Stillinger-Weber (force field) run on Hg3ZnS2Se2 (P3m1) finished: elastic stiffness c44 = 21.72 GPa, ν (Hill average) = 0.336, vL (polycrystal) = 3.635 km s⁻¹, polycrystalline transverse sound velocity = 1.806 km s⁻¹, elastic Debye temperature θD = 206.0 K